Calculated properties

Crystal & Space group & Theory & Theoretical density [g/cc] & ΔE vs. competing phases [meV/atom] & Atomisation energy per atom [eV atom⁻¹] & DOS at E$_F$ [per eV per atom] \\
\hline
Co$_2$Pt$_3$Ga & Cmmm, orthorhombic & r²SCAN & 15.45 & 35 & 5.18 & 0.54 \\
Mg2Cu & I4/mcm & r²SCAN & 3.49 & 8 & 2.53 & 0.33 \\